Simulation summary

Within scalar-relativistic r²SCAN, an isolated neutral He–Be atom pair (most stable electronic state found, plus sign indicates excess positive charge on the Be side) is found to have a net electric dipole at a pair distance of 2 Å of -1.48 D, a net electric dipole at a pair distance of 2.2 Å of -1.03 D, a net electric dipole at a pair distance of 2.4 Å of -0.70 D, a net electric dipole at a pair distance of 2.6 Å of -0.48 D, a net electric dipole at a pair distance of 2.8 Å of -0.32 D and a net electric dipole at a pair distance of 3 Å of -0.21 D.
gaseous Zn(triaz)2 (triaz: 1,3-diisopropyltriazenido) was studied in PBE0-D3(BJ), where its total dipole moment equals 0.00 D, its highest occupied molecular orbital (HOMO) energy equals -6.06 eV, its calculated HOMO-LUMO separation equals 5.62 eV, its zero-point vibrational energy (ZPVE) equals 1071.4 kJ mol⁻¹, its S⦵(298 K) equals 698 J/(mol K) and its harmonic wavenumber of the strongest infrared band equals 1434 cm⁻¹.
gaseous W(NEt2)6 was studied in PBE0-D3(BJ), where its total dipole moment equals 0.00 D, its highest occupied molecular orbital (HOMO) energy equals -5.31 eV, its calculated HOMO-LUMO separation equals 4.18 eV, its zero-point vibrational energy (ZPVE) equals 2210.5 kJ mol⁻¹, its S⦵(298 K) equals 964 J/(mol K) and its harmonic wavenumber of the strongest infrared band equals 1044 cm⁻¹.
gaseous MoCl5 was studied in PBE0-D3(BJ), where its total dipole moment equals 0.82 D, its highest occupied molecular orbital (HOMO) energy equals -7.73 eV, its calculated HOMO-LUMO separation equals 2.44 eV, its zero-point vibrational energy (ZPVE) equals 17.7 kJ mol⁻¹, its S⦵(298 K) equals 401 J/(mol K) and its harmonic wavenumber of the strongest infrared band equals 396 cm⁻¹.
an isolated neutral Li–In atom pair (most stable electronic state found, plus sign indicates excess positive charge on the In side) was studied in scalar-relativistic r²SCAN, where its net electric dipole at a pair distance of 0.8 Å equals -2.87 D, its net electric dipole at a pair distance of 0.9 Å equals -2.46 D, its net electric dipole at a pair distance of 1 Å equals -2.22 D, its net electric dipole at a pair distance of 1.1 Å equals -2.09 D, its net electric dipole at a pair distance of 1.2 Å equals -2.02 D and its net electric dipole at a pair distance of 1.3 Å equals -1.99 D.
Within PBE0-D3(BJ), gaseous [Al(NHMe)3]2 is found to have a total dipole moment of 0.72 D, a highest occupied molecular orbital (HOMO) energy of -5.87 eV, a calculated HOMO-LUMO separation of 5.51 eV, a zero-point vibrational energy (ZPVE) of 864.7 kJ mol⁻¹, a S⦵(298 K) of 661 J/(mol K) and a harmonic wavenumber of the strongest infrared band of 2981 cm⁻¹.
Within PBE0-D3(BJ), gaseous ZrCl3(dmp) (dmp: 3-dimethylaminopropyl) is found to have a total dipole moment of 6.14 D, a highest occupied molecular orbital (HOMO) energy of -7.35 eV, a calculated HOMO-LUMO separation of 5.59 eV, a zero-point vibrational energy (ZPVE) of 451.2 kJ mol⁻¹, a S⦵(298 K) of 495 J/(mol K) and a harmonic wavenumber of the strongest infrared band of 381 cm⁻¹.
Within ωB97M-V without VV10//ωB97X-D3(BJ), gaseous GeH2MeCl (name: chloro(methyl)germane) is found to have a permanent electric dipole moment of 2.51 D.
gaseous GaH(OMe)2 (name: hydridodimethoxogallium) was studied in ωB97M-V without VV10//ωB97X-D3(BJ), where its permanent electric dipole moment equals 1.40 D.
Within ωB97M-V without VV10//ωB97X-D3(BJ), gaseous VOCl2 (name: dichlorooxovanadium) is found to have a permanent electric dipole moment of 0.19 D.
Within PBE0-D3(BJ), gaseous AlMe2(NMe2) is found to have a total dipole moment of 0.16 D, a highest occupied molecular orbital (HOMO) energy of -6.14 eV, a calculated HOMO-LUMO separation of 5.76 eV, a zero-point vibrational energy (ZPVE) of 402.3 kJ mol⁻¹, a S⦵(298 K) of 404 J/(mol K) and a harmonic wavenumber of the strongest infrared band of 2974 cm⁻¹.
Within ωB97X-D3(BJ), gaseous Ru(Si(OH)3)2(tmm)(CO)2 (tmm: trimethylenemethane) is found to have a magnitude of the dipole moment of 2.01 D.
gaseous SnCl4(SMe2) was studied in PBE0-D3(BJ), where its total dipole moment equals 6.29 D, its highest occupied molecular orbital (HOMO) energy equals -8.15 eV, its calculated HOMO-LUMO separation equals 5.30 eV, its zero-point vibrational energy (ZPVE) equals 216.8 kJ mol⁻¹, its S⦵(298 K) equals 495 J/(mol K) and its harmonic wavenumber of the strongest infrared band equals 367 cm⁻¹.
Within ωB97X-D3(BJ), gaseous Al(CH3CH(CH3)O)(SiCl2CH3)(CH3) is found to have a magnitude of the dipole moment of 2.17 D.
Within scalar-relativistic r²SCAN, an isolated neutral Cl–Sr atom pair (most stable electronic state found, plus sign indicates excess positive charge on the Sr side) is found to have a net electric dipole at a pair distance of 1.8 Å of 1.67 D, a net electric dipole at a pair distance of 2 Å of 2.15 D and a net electric dipole at a pair distance of 2.2 Å of 2.83 D.
Within PBE0-D3(BJ), gaseous Ni(mmp)2 (mmp: 1-methoxy-2-methyl-2-propoxo) is found to have a total dipole moment of 0.01 D, a highest occupied molecular orbital (HOMO) energy of -6.21 eV, a calculated HOMO-LUMO separation of 5.06 eV, a zero-point vibrational energy (ZPVE) of 836.9 kJ mol⁻¹, a S⦵(298 K) of 584 J/(mol K) and a harmonic wavenumber of the strongest infrared band of 1002 cm⁻¹.
gaseous Ti(NMe2)4(OH2) was studied in PBE0-D3(BJ), where its total dipole moment equals 2.51 D, its highest occupied molecular orbital (HOMO) energy equals -5.97 eV, its calculated HOMO-LUMO separation equals 5.35 eV, its zero-point vibrational energy (ZPVE) equals 920.8 kJ mol⁻¹, its S⦵(298 K) equals 672 J/(mol K) and its harmonic wavenumber of the strongest infrared band equals 2969 cm⁻¹.
Within PBE0-D3(BJ), gaseous SiH4 is found to have a total dipole moment of 0.00 D, a highest occupied molecular orbital (HOMO) energy of -9.85 eV, a calculated HOMO-LUMO separation of 9.75 eV, a zero-point vibrational energy (ZPVE) of 81.3 kJ mol⁻¹, a S⦵(298 K) of 205 J/(mol K) and a harmonic wavenumber of the strongest infrared band of 904 cm⁻¹.
Within scalar-relativistic r²SCAN, an isolated neutral S–Lu atom pair (most stable electronic state found, plus sign indicates excess positive charge on the Lu side) is found to have a net electric dipole at a pair distance of 0.6 Å of 2.69 D, a net electric dipole at a pair distance of 0.7 Å of 2.74 D, a net electric dipole at a pair distance of 0.8 Å of 2.67 D, a net electric dipole at a pair distance of 0.9 Å of 1.01 D, a net electric dipole at a pair distance of 1 Å of 1.44 D and a net electric dipole at a pair distance of 1.1 Å of 1.52 D.
gaseous WBr6 (name: tungsten hexabromide) was studied in ωB97M-V without VV10//ωB97X-D3(BJ), where its permanent electric dipole moment equals 0.00 D.
Within scalar-relativistic r²SCAN, an isolated neutral Li–N atom pair (most stable electronic state found, plus sign indicates excess positive charge on the N side) is found to have a net electric dipole at a pair distance of 0.25 Å of -1.38 D, a net electric dipole at a pair distance of 0.3 Å of -1.68 D, a net electric dipole at a pair distance of 0.35 Å of -1.95 D, a net electric dipole at a pair distance of 0.4 Å of -2.21 D, a net electric dipole at a pair distance of 0.45 Å of -2.44 D and a net electric dipole at a pair distance of 0.5 Å of -2.63 D.
Within PBE0-D3(BJ), gaseous Cu(acnac)2 (acnac: 4-methylamino-3-penten-2-onato) is found to have a total dipole moment of 1.11 D, a highest occupied molecular orbital (HOMO) energy of -5.61 eV, a calculated HOMO-LUMO separation of 4.20 eV, a zero-point vibrational energy (ZPVE) of 808.5 kJ mol⁻¹, a S⦵(298 K) of 610 J/(mol K) and a harmonic wavenumber of the strongest infrared band of 1580 cm⁻¹.
gaseous Rh(acac)(cod) (acac: acetylacetonate, cod: 1,5-cyclooctadiene) was studied in PBE0-D3(BJ), where its dipole moment (magnitude) equals 0.66 D, its highest occupied molecular orbital energy equals -5.79 eV, its calculated HOMO/LUMO gap, ΔE(H-L) equals 4.77 eV, its zero-point vibrational energy (ZPVE) equals 779.6 kJ mol⁻¹ and its standard absolute entropy, 298 K equals 527 J/(mol K).
Within scalar-relativistic r²SCAN, an isolated neutral Ni–Zr atom pair (most stable electronic state found, plus sign indicates excess positive charge on the Zr side) is found to have a net electric dipole at a pair distance of 0.25 Å of -1.11 D, a net electric dipole at a pair distance of 0.3 Å of 6.11 D, a net electric dipole at a pair distance of 0.35 Å of 4.77 D, a net electric dipole at a pair distance of 0.4 Å of 3.09 D, a net electric dipole at a pair distance of 0.45 Å of 1.84 D and a net electric dipole at a pair distance of 0.5 Å of 1.26 D.